Q: What does r2SCAN+U give for Ca2CrF8 in P-1?
A: The single-crystal elastic constant C24 is 7.7 GPa, the single-crystal elastic constant C25 is 5.0 GPa, the single-crystal elastic constant C26 is -13.2 GPa, the single-crystal elastic constant C34 is -6.8 GPa, the single-crystal elastic constant C35 is -17.1 GPa and the single-crystal elastic constant C36 is 2.8 GPa.

Q: What does r²SCAN give for Sr2Cu2TeO6Br2 in P21/c?
A: The modulus of rigidity (G) is 29.5 GPa, the Young's modulus is 75.3 GPa, the Poisson's ratio is 0.27, the ρ_calc is 4.93 g/cm^3, the hydrostatic bulk modulus is 50.4 GPa and the universal anisotropy index (5G_V/GR + KV/KR − 6) is 1.2.

Task: estimate the r²SCAN result for YCo2SiC in Cmcm.
Answer: absorptive part ε2 of the interband dielectric function averaged from 800 to 2500 nm 23

Task: estimate the r2SCAN+rVV10 result for Cs3CaHg2Br9 in P-3m1.
Answer: mean atomic volume 34.9 Å3/atom

Task: estimate the r²SCAN result for YAu4Zn2Al in R-3m.
Answer: ε″ (interband, 0.5 eV) 69, ε″ (interband, 0.75 eV) 62, ε″ (interband, 1 eV) 46, ε″ (interband, 1.25 eV) 37, ε″ (interband, 1.5 eV) 23 and ε″ (interband, 2 eV) 15

Q: What does r²SCAN give for BaPdPu2S4 in Cmcm?
A: The Bader partial charge averaged over Ba sites is 1.47 e, the Bader partial charge averaged over Pd sites is -0.10 e, the Bader partial charge averaged over Pu sites is 1.76 e and the Bader partial charge averaged over S sites is -1.22 e.

Q: What does r2SCAN+rVV10 give for Cs3ThU2Te6 in C2/m?
A: The calculated band-gap energy is 0.00 eV.

Q: What does r2SCAN+rVV10 give for CsSr2YBr8 in P2/m?
A: The average electron effective mass is 7.30 m₀.

Q: What does r²SCAN give for Sr2Cu2AsP in P-6m2?
A: The electric field gradient (EFG) Vzz at strontium nuclei is -2.32 ×10²¹ V/m², the asymmetry parameter of the electric field gradient at Sr is 0.00, the absolute value of the nuclear quadrupole coupling constant of strontium is 17.1 MHz, the highest Sr NQR frequency is 2.85 MHz, the electric field gradient (EFG) Vzz at arsenic nuclei is -2.24 ×10²¹ V/m² and the asymmetry parameter of the electric field gradient at As is 0.00.

Q: What does r²SCAN give for Rh2AgSn2 in P4/mbm?
A: The Re εr at 633 nm wavelength is 2.8 and the imaginary part of the dielectric function at 633 nm is 17.

Task: estimate the r2SCAN+rVV10 result for Ba12As5N2 in C2/m.
Answer: mean Ba Bader volume 35.4 Å³, mean As Bader volume 50.6 Å³ and mean N Bader volume 21.6 Å³

Q: What does r²SCAN give for Sr2Zn3Al in Cm?
A: The compression modulus is 40 GPa.

Task: estimate the r²SCAN result for Ca3In2(SeO3)6 in R-3c.
Answer: formation enthalpy -1.65 eV/atom

Task: estimate the r²SCAN result for MgTiNiIr in F-43m.
Answer: spontaneous magnetization 0.11 T and spin polarization ratio at the Fermi level -19 %

Task: estimate the r²SCAN result for BaRhCuSb2 in P4/nmm.
Answer: compression modulus 78 GPa

Q: What does r²SCAN give for Y4Pd3Ge in Pmm2?
A: The maximum ρλ over the transport axes is 50.3 ×10⁻¹⁶ Ω m².

Task: estimate the r2SCAN+rVV10 result for Tl2HfBr4F2 in C2/m.
Answer: electron density-of-states effective mass 1.4 m₀, CB effective density of states at 300 K 4.1e+19 cm⁻³, gap to the next-higher conduction band 1.06 eV, hole eff. mass 1.5 m₀, density of states effective mass of holes 1.9 m₀ and effective density of states at the valence band edge at 300 K 6.5e+19 cm⁻³

Task: estimate the r2SCAN+U result for ScIn2VO6 in R3.
Answer: compression modulus 188 GPa

Q: What does r2SCAN+rVV10 give for Cs3PrDy2S6 in C2/m?
A: The minimum Dy–S interatomic distance is 2.77 Å, the minimum Pr–S interatomic distance is 2.87 Å and the minimum Cs–S interatomic distance is 3.42 Å.

Task: estimate the r2SCAN+rVV10 shifted to the HSE06 gap result for C14H24Br3CoN4 in P-1.
Answer: refractive index n (λ → ∞) 1.93, optical dielectric constant 3.73, real part of the complex refractive index at 589 nm 2.12, long-wavelength Δn 0.117, refractive-index anisotropy at 589 nm 0.350 and lowest photon energy with direct absorption coefficient α_dir ≥ 1 μm⁻¹ 2.56 eV

Task: estimate the HSE result for La2Cr3O12 in Fddd.
Answer: calculated minimum direct band gap 3.60 eV and bandgap calculated with spin–orbit coupling (SOC) 3.60 eV

Task: estimate the r²SCAN result for PtAu2Zn6 in Fmmm.
Answer: ρ_calc 12.2 g/cm^3

Task: estimate the r²SCAN result for PaCrAl in C2/m.
Answer: maximum ρλ over the transport axes 23.4 ×10⁻¹⁶ Ω m²

Task: estimate the r2SCAN+U+rVV10 result for fresnoite-type (NH4)2V3O8.
Answer: magnetization M 0.05 μ_B/atom

Task: estimate the r2SCAN + spin-orbit coupling result for Pb7TeO13 in R3m.
Answer: valence-band spin splitting 5 meV and CB spin splitting 0.00 meV

Q: What does r²SCAN give for Zr8C4N3 in C2/m?
A: The single-crystal elastic constant C44 is 156 GPa, the single-crystal elastic constant C55 is 154 GPa, the single-crystal elastic constant C66 is 149 GPa, the single-crystal elastic constant C15 is 0.7 GPa, the single-crystal elastic constant C25 is 0.2 GPa and the single-crystal elastic constant C35 is 0.7 GPa.

Q: What does r²SCAN give for Pd8Al2Si in C2/m?
A: The compression modulus is 163 GPa.

Task: estimate the HSE result for SrZnTeO5 in C2/c.
Answer: calculated minimum direct band gap 3.66 eV, bandgap calculated with spin–orbit coupling (SOC) 3.66 eV and calculated smallest direct gap including spin–orbit coupling (SOC) 3.66 eV

Task: estimate the r2SCAN+U result for Rb2Y2NpO6 in C2/m.
Answer: mean Rb Bader volume 26.0 Å³, mean Y Bader volume 13.0 Å³, mean Np Bader volume 17.2 Å³ and mean O Bader volume 17.5 Å³

Task: estimate the r²SCAN result for TiW in Pmmn.
Answer: modulus of rigidity (G) 71.4 GPa, Young's modulus 191 GPa, Poisson's ratio 0.34, ρ_calc 11.9 g/cm^3, hydrostatic bulk modulus 193 GPa and universal anisotropy index (5G_V/GR + KV/KR − 6) 0.15

Q: What does r²SCAN give for SrNb6Sn6 in P6/mmm?
A: The L* (CIELAB colour) is 74, the a* is 3, the b* value is 1 and the C* value in CIELAB color space is 3.

Q: What does r2SCAN+U give for Hg2Ni2SF6 in Fd-3m?
A: The VB1–VB2 splitting in the spin channel of the VBM is 0.07 eV.